According to HSE06, Ta_Cd in sphalerite-type CdTe (μ_tot(q = +3) = 0 μB, μ_tot(q = +2) = 1 μB) (remark: such values missed their lab check) has a FWHM at 0 K of the luminescence from electron capture by a centre of charge +3 of 0.15 eV. According to r2SCAN, an In atom (bonded to 4 O; to 5 O without the defect; 2.63 Å from the defect) at interstitial H (charge -1; as H on metal; nearest metals Zn at 1.7 Å, Zn at 1.7 Å, Zn at 2.6 Å, In at 2.6 Å and In at 3.3 Å) in In-Zn-O in the amorphous phase (In:Zn at. ratio 1:5) (remark: not checked against measurements; a learned potential made the glass; usually not the lowest form at this charge; without the cell's charged background, about 0.2 eV higher per unit of positive charge; with the core hole its sign may differ) has a ΔEB(In 1s, initial state) with respect to the pristine-film In average of 0.24 eV and an initial-state chemical shift of the In 1s XPS binding energy from the same atom's defect-free value of 0.17 eV. According to DD-RSH-CAM, Ru on the Dy site in cubic Dy<sub>2</sub>O<sub>3</sub> (on the 8a site with 6 O neighbours at a mean 2.28 Å) has a closest ruthenium–oxygen distance, charge state -2 of 2.43 Å, an off-centre displacement of the Ru atom at charge -2 of 0.13 Å, a closest ruthenium–oxygen distance, charge state -3 of 2.21 Å and an off-centre displacement of the Ru atom at charge -3 of 0.99 Å. According to RPBE on r²SCAN geometries, In migration by the vacancy mechanism in CoSi2 (space group Fm-3m) (on Si's site, paired with a vacancy of Si) (remark: the same calculation in r2SCAN missed its lab check; may not be converged with the cell's size) has an extrinsic diffusion activation energy (fixed vacancy concentration) of 0.97 eV. At the RPBE//r²SCAN+rVV10 level, the reaction WCl5 → WCl4* + Cl* (dissociative adsorption) on clean Cu(100) (surface supercell of 1.01 nm²) (remark: not checked against measurements) shows an E_ads before reaction (negative = bound) of -0.68 eV, an overall reaction energy, from the separated reactants to the product of -0.60 eV and a reaction energy at the most stable site found, from separated reactants to product of -0.93 eV. At the r²SCAN+rVV10 level, the reaction N(surface) + H2O(g) + 1/2 H2(g) → O(surface) + NH3(g) on initially bare NbN(100), after replacing 1.3 N per nm² by O (0.78 nm² cell) (remark: not checked against measurements; a rebuilt layer, which a real surface needn't reach) shows a mean differential reaction energy over the range from zero to this coverage of -0.27 eV. At the optB88-vdW//rev-vdW-DF2 level, the reaction CH3CH(CH3)OH* → CH3CH(CH3)O* + H* on Mo(110) precovered with 4.5 N(CH3)2 per nm² (1.12 nm² cell) (remark: the same calculation in rev-vdW-DF2 missed its lab check on clean surfaces' barriers; the layer rearranges into a higher form than its reference, and a lower one may exist; it binds differently on the clean surface) shows a change in apparent activation energy relative to the clean surface, both measured from the gas phase of 0.76 eV. According to HSE06, Zn_Zr in monoclinic ZrO2 (space group P21/c, #14) (μ_tot(q = -1) = 1 μB, μ_tot(q = -2) = 0 μB) (remark: one charge is never the lowest (negative U); such energies were too low in their lab check) has a classical (Franck-Condon) emission energy for radiative electron capture at charge -1 of 2.76 eV. At the RPBE//r²SCAN+rVV10 level, the removal of one surface atom as SiBr4(g) on initially bare Si(111), with adatoms and rest atoms (2×2), after adsorbing 2.6 Br per nm² (1.53 nm² cell) (remark: not checked against measurements; an upper bound) shows a ΔE_rem (minimum over sites found, any ligands supplied by the surface) of 3.97 eV. At the HSE06 level, the Ge_Si-Hf_Si complex in β-Si3N4 (total magnetic moment 1 μB for q = -1 and 0 μB for q = -2, metastable configuration at q = -2) (remark: one charge is never the lowest (negative U)) shows a (1-/2-) CTL above the VBM of 5.06 eV and a (1-/2-) CTL below the CBM of 0.71 eV. At the detailed balance with unit sticking on rev-vdW-DF2 level, Al(Me-amd)Cl2 adsorbed on Al-terminated θ-CuAl2(001) (Me-amd: N,N'-dimethylacetamidinate) (remark: this method missed its lab check on binding energies) shows a log10 of the rate constant for desorption in s⁻¹ at 200 °C of 1.5. According to LDA, Ga-doped antipolar orthorhombic Pbca ZrO2 with 6.25% Ga on the cation sites and 1.56% charge-compensating O vacancies on the O sites (on a (111) polar-phase template at -1% epitaxial strain, in its own energetically favored orientation, one Zr30Ga2O63 quasirandom configuration) (remark: not checked against measurements) has a calculated bandgap (counting any defect levels) of 3.48 eV. At the PBE0-D3(BJ) on r²SCAN+rVV10 geometries level, the reaction C=C + NH3 → C(NH2)-CH of one molecule with one C=C bond in hydrogenated amorphous carbon (a-C:H) with 36% H (modelled as C96H54) (at the bond with the lowest transition state found) (remark: barely checked against measurements; the glass is a bond-switching model; probably about 0.2 eV too low, to judge by coupled cluster on molecules) shows an activation energy relative to the molecule's lowest-energy state next to the bond of 2.06 eV. At the ωB97M-V//ωB97X-D3(BJ) level, the gas-phase formation of SiH2INHC(CH3)3 and HI from SiH2I2 and (CH3)3CNH2 by protonolysis shows an Eckart tunneling correction factor for the highest transition state at 100 °C of 1, an Eckart tunneling correction factor for the highest transition state at 200 °C of 1, an Eckart tunneling correction factor for the highest transition state at 300 °C of 1 and an Eckart tunneling correction factor for the highest transition state at 400 °C of 1. According to PBEsol + harmonic transition-state theory on rescaled r²SCAN geometries and vibrations, F migration by the interstitial mechanism in TaN (space group P-62m) (on the way F takes a site of N and pushes that atom out, in the slowest direction, nearly isotropic) (remark: not checked against measurements; a lower path may have been missed) has a log₁₀ D (D in m²/s) at 100 °C of -65.3, a log₁₀ D (D in m²/s) at 400 °C of -38.7, a log₁₀ D (D in m²/s) at 800 °C of -26.4, a diffusion Ea (local Arrhenius slope, 400 °C) of 4.42 eV and a base-10 logarithm of the Arrhenius prefactor for diffusion in m²/s at 400 °C of -5.7. At the r²SCAN with HSE06 band edges + a polaron self-interaction correction level, Zr on Al's site in Al8SbAs7 (space group F-43m) (an ordered alloy, on the 16e site with 4 As neighbours at a mean 2.48 Å) (remark: such peaks were too low in GaN; this method missed its lab check on levels) shows an emission peak energy for radiative hole capture in charge state 0 of 1.04 eV. At the r2SCAN level, the W_i-V_Ni complex in Al3Ni2 (space group P-3m1, #164) (in a hole beside the vacant site) (remark: not checked against measurements) shows a formation-energy difference from W_Ni of -0.62 eV, a defect formation energy relative to the lowest-energy W site at the Ni-rich limit where a native defect becomes spontaneous of 1.37 eV, a defect formation energy relative to the lowest-energy W site at the Al-rich limit where a native defect becomes spontaneous of 0.38 eV and a formation energy above that of the most favorable W site, for chemical potentials at the middle of their allowed range of 0.88 eV. At the r²SCAN+rVV10 level, the reaction 1/2 N2(g) → N(surface) on N-covered Nb(110) at a coverage of 13.0 N atoms/nm², starting from the clean surface (cell area 0.92 nm²) (remark: this method missed its lab check; a rebuilt layer, which a real surface needn't reach) shows a mean differential reaction energy over the range from zero to this coverage of -2.88 eV and a coverage-averaged reaction energy, 9.8 nm⁻² → this coverage of -2.80 eV. At the r²SCAN+rVV10 level, a C atom (bonded to 3 H and F) of intact adsorbed CH3F on bare TiN(100) (coverage 0.86 per nm²) shows a d(C–H) of 1.09 Å, a d(C–F) of 1.41 Å and a z − z(top heavy atom of the adsorbate-free surface) of 3.0 Å. At the r²SCAN+rVV10 level, the etch step (*O)2SiF2 + HF(g) + H2O(g) → (*O)SiF3 + *OH + H2O(g) (HF breaking the Si-O back bond, with H2O as the proton's relay; once the site has reacted with 1 HF) on α-quartz SiO2(10-10) at 7.6 vicinal silanol groups/nm² (in-plane cell area of 1.31 nm²) shows a Δμ per cell along the outward normal (final minus initial surface, any gaseous product removed) of -0.22 e Å. According to BEEF-vdW on rescaled rev-vdW-DF2 geometries, F/Mo3Si(110) with Si termination, F present as an atomic layer (F coverage of 4.4 atoms/nm²) (remark: the same calculation in rev-vdW-DF2 missed its lab check on pure metals) has a mean adsorption energy per adsorbed F atom with respect to gaseous HF minus 0.5 H2, negative = exothermic of -1.14 eV. At the RPBE level, diffusion of the interstitial H along the Σ5 (310)[001] symmetric tilt grain boundary in fluorite NiSi2 (remark: not checked against measurements) shows a diffusion barrier along [001] of 0.59 eV, a diffusion barrier along [1-30] of 0.61 eV, a lowest-direction migration energy relative to bulk of 0.41 eV and a migration barrier in the easiest direction minus the bulk's, plus the segregation energy of -0.67 eV. According to RPBE + harmonic transition-state theory on rescaled r²SCAN geometries and vibrations, hydrogen interstitial migration in Ti5Si3 (space group P63/mcm, #193) (without tunneling correction, parallel to [001] (fastest direction), H2 pressure of 1 bar, dilute-solution approximation, ignoring compound precipitation) (remark: not checked against measurements; beyond the dilute limit, so only a formal value) has a log10 permeability in atoms/(m·s) at 100 °C of 19.2 and a log10 permeability in atoms/(m·s) at 400 °C of 18.9. According to rev-vdW-DF2, AP-stacked bilayer HfS2 along the sliding path from AbC AcB to AbC BaC (under a normal load of 1 GPa, stacking sequence read from the bottom, uppercase = anion) (remark: not checked against measurements; this method probably binds layers somewhat too strongly) has a potential energy barrier for sliding one layer over the other of 17.25 meV per unit cell and a sliding energy barrier per unit area of 1.522 meV Å⁻². According to ωB97M-V//r²SCAN+rVV10, the etch reaction BaF2(s) + HCl(g) → BaFCl(g) + HF(g) of bulk crystalline BaF2 (space group Fm-3m) (remark: only r2SCAN+rVV10 has a lab check's verdict) has an overall reaction energy, normalized per atom removed of 3.82 eV. At the ωB97M-V//ωB97X-D3(BJ) level, the gas-phase ligand exchange Ni(CH2CHCH2)Cp + BCl3 → NiCpCl + BCl2CH2CHCH2 (remark: not checked against measurements) shows an enthalpic barrier at 298 K from infinitely separated reactants along the triplet reaction path of 68.9 kJ mol⁻¹. According to r2SCAN, Re on In's site in ZnInGaO4 (space group R3m) (ordered model, charge +1, 3 unpaired electrons) has a distance between Re and its 3 nearest O neighbours of 2.06 Å, a longitudinal force constant ΦL(Re–O) for the 3 O atoms nearest to Re of 7.8 eV/Å², a rhenium–oxygen separation for the 4th to 6th closest neighbouring oxygen atoms of 2.07 Å and a k_stretch(Re–O) for the 4th–6th nearest O of 7.2 eV/Å². At the ωB97M-V//ωB97X-D3(BJ) level, the gas-phase dissociative electron attachment e⁻ + Pt(CO)3(NMe3) → Pt(CO)2(NMe3)⁻ (as loosely held pieces) + CO (remark: not checked against measurements) shows a thermochemical onset at 0 K of 0.23 eV. At the optB88-vdW on rev-vdW-DF2 geometries level, an ordered monolayer of the thiol C12H26S (R-SH → RS* + H*, R = dodecyl, H* on a surface anion) on uncovered β-Ga2O3 (010) surface (molecular coverage 2.91 nm⁻², 2 per periodic cell) (remark: not checked against measurements; the uncoated surface has a lower, rebuilt form) shows a grafting energy per molecule from the vapour onto the ungrafted surface (favourable when negative) of -3.62 eV. At the PBEsol on rescaled r²SCAN geometries level, a free-standing (111) nanofilm (thickness 1.24 nm) of TiSi2 (space group Fddd, #70) (axes labelled so that a is shortest and c longest, 20-layer slab, both surfaces Si-terminated, cut plane 0.28 Å above the next Si layer, 4.4 N atoms/nm² in an ordered overlayer on the upper surface, T = 300 K, transport along [1-10]) (remark: not checked against measurements) shows a ballistic-limit G/W (chemical potential shift Δμ = -0.2 eV) of 6.94 G₀/nm, a ballistic-limit G/W (chemical potential shift Δμ = -0.1 eV) of 6.88 G₀/nm, a ballistic-limit G/W (chemical potential shift Δμ = +0.1 eV) of 6.18 G₀/nm and a ballistic-limit G/W (chemical potential shift Δμ = +0.2 eV) of 6.16 G₀/nm. According to r2SCAN, an O atom (bonded to 1 In, 1 Ga and 2 Zn; 3.15 Å from the defect) at an O vacancy with one H 3.4 Å away (charge -1; as H on metal; the missing O was bonded to 2 In, 1 Ga and 1 Zn; the metals nearest to the vacant site are In at 1.9 Å, In at 1.9 Å, In at 2.5 Å, Zn at 2.5 Å and Ga at 3.3 Å) in a-InGaZnO (In:Ga:Zn = 3:1:1) (remark: such values missed their lab check; a learned potential made the glass; metals trap two of the electrons, and in HSE06 such forms are almost never as stable as charge +1) has a ¹⁷O quadrupole coupling C_Q (eQV_zz/h) of 2.46 MHz and a η (EFG) of 0.27. At the r²SCAN on HSE06 geometries level, the Ca_Ga-Ge_Ga complex in wurtzite GaN (space group P63mc, #186) (charge +1, spin 1/2, about C1 symmetry, nucleus: Ga with 4 N at 1.93 to 1.95 Å, 3.37 Å from the atom with the most spin) shows a CQ(⁶⁹Ga) of -3.50 MHz and a N↑ − N↓ in the atom's Voronoi cell of -0.002 electrons.